DFT results

crystal, system, theory, remark, κ_lat(300 K) at a defect concentration of 1×10¹⁷ cm⁻³ [W m-1 K-1], phonon thermal conductivity at 300 K and a defect density of 1 × 10¹⁸ cm⁻³ [W m-1 K-1], "lattice thermal conductivity κ_l (300 K, 1e19 defects/cm³) [W m-1 K-1]", phonon thermal conductivity at 300 K and a defect density of 1 × 10²⁰ cm⁻³ [W m-1 K-1]
zinc-blende SiC, "I(C), charge state +1, free-carrier scattering neglected", HSE06 (partly with r2SCAN force constants) + T-matrix and Boltzmann transport, "the same calculation in r2SCAN missed its lab check on dopants that give free carriers; the defect's scattering is probably a little low; may not be converged in the phonon mesh; from a small supercell, whose images affect the defect strongly", 536, 509, 396, 179